Calculated properties

1. Al2 As6 Ga3 In1 [Cm]: r2SCAN meta-GGA energy of mixing from InGaAs2 and AlGaAs2 in the Cm structure 3.855 meV/atom